DFT results

Q: What does PET-OMat-S (machine-learned potential) give for substitutional Al on the Ge site (Al_Ge) in GeSi5 in No. 10 (1/4 substitution)?
A: The substitution energy E_sub is 0.55 eV.

Task: estimate the RPBE result for the (100) monoclinic gallium sesquioxide surface (17.9 Å thick layer).
Answer: E_vac − E_VBM 7.02 eV

Task: estimate the PBE result for substitutional Al on the Co site (Al_Co) (next to 6 Co, 1 Ge and 6 Si) in Co4GeSi3 in No. 146 (1/16 substitution) (remark: doubtful).
Answer: cell spin magnetic moment 0.376 Bohr magnetons and maximum site-projected spin moment 0.039 Bohr magnetons

Task: estimate the LAK result for Zn2CdSSe2 in P1 (remark: doubtful: it includes the strain energy of another functional's geometry).
Answer: formation energy per atom -0.91 eV atom⁻¹

Q: What does r2SCAN give for substitutional Sc on the Zr site (Sc_Zr) in Hf3Zr2C5 in No. 166 (dopant: Sc, 16.7%)?
A: The density of states within about 0.4 eV of the Fermi energy is 0.146 states/eV per atom.

Q: What does PBE give for TiMoC in No. 156?
A: The cell volume per atom is 12.7 Å^3/atom.

Task: estimate the PBE result for BST 50/50 in No. 123.
Answer: maximum zone-centre vibrational frequency of the computational cell 721.1 cm^-1

Task: estimate the PBEsol result for a (10-11) film of TiO (about 7 Å thick, with Se for the outermost O).
Answer: density of states within about 0.2 eV of the Fermi energy 0.702 states/eV per atom

Task: estimate the PET-MAD-S 1.6 (machine-learned potential) result for GaAl4As4Sb in R3m.
Answer: formation energy per atom -0.48 eV atom⁻¹

Task: estimate the PBEsol result for the (100) surface of Al2Cu in C2/m (8.0 Å film).
Answer: γ_surf 1.22 J m-2

Task: estimate the PBE result for SnAu2Ag4In5 in No. 8.
Answer: cell volume per atom 22.2 Å^3/atom

Q: What does LDA give for the (110) NaLiSiH6 surface in No. 216 (10.0 Å thick layer) (remark: doubtful: it includes the strain energy of another functional's geometry)?
A: The γ_surf is 0.48 J m-2.